Simulation summary

amorphous InGaZnO4, In atom (bonded to 5 O; 3.59 Å from the defect) at interstitial H (charge -1; as a hydroxyl; nearest metals Zn at 2.3 Å, Zn at 2.5 Å, Ga at 2.6 Å, Zn at 2.6 Å and Ga at 2.7 Å) / r2SCAN (remark: not checked against measurements; a learned potential made the glass; metals trap two of the electrons, and in HSE06 such forms are almost never as stable as charge +1; without the cell's charged background, about 0.2 eV higher per unit of positive charge; with the core hole its sign may differ) / In 1s BE shift (initial state only) vs. mean In BE of the defect-free film 0.07 eV / initial-state In 1s core-level binding energy shift relative to the same atom in the defect-free structure -0.19 eV